{"formula": "gas-phase proton-transfer reaction WOCl4 + CH3SH → WO(CH3S)Cl3 + HCl", "xc": "r2SCAN-D4//ωB97X-D3(BJ)", "remark": "the same calculation in ωB97M-V missed its lab check on transition metals' reaction enthalpies", "reaction enthalpy at 298 K [kJ/mol]": 9.3}
{"formula": "hafnium zirconate", "sg": "Pc", "case": "Y(Zr)–V(O), polar orthorhombic phase, Hf and Zr in alternate (001) planes, charge +2, spin 1/2, on the O site with 1 Hf and 2 Zr at a mean 2.11 Å, about C1 symmetry, nucleus: Zr with 7 O at 2.02 to 2.27 Å, 3.07 Å from the atom with the most spin", "xc": "HSE06 hybrid DFT", "remark": "the isotropic part lacks core polarization", "axial ⁹¹Zr hyperfine coupling b (A∥ = a + 2b) [MHz]": -0.27}